Calculated properties

Within DFT (PBEsol), Sc3CoMn2 (space group P4/mmm) is found to have a density of states within about 0.2 eV of the Fermi level of 1.135 states/eV per atom, a spin polarisation near the Fermi level of -57.69 %, a largest spin moment on one atom of 2.330 μB, a magnetocrystalline anisotropy (positive for an easy axis) of 0.045 meV/atom, a magnetocrystalline anisotropy per volume (positive for an easy axis) of 0.460 MJ/m³ and an orbital moment of the most magnetic element of 0.021 μB.

Ni3S (space group C2/m) (at 15 gigapascals) was studied in PET-OMAD-S (machine-learned potential), where its volume equals 10.6 Å³ per atom.